## Pt3ZnB [R-3m]
r²SCAN results
platinum 5d occupation number per atom: 9.0
band center ε_5d − EF of occupied Pt states: -3.97 eV
zinc 3d occupation number per atom: 10
band center ε_3d − EF of occupied Zn states: -7.48 eV
boron 2p occupation number per atom: 2.5
band center ε_2p − EF of occupied B states: -5.77 eV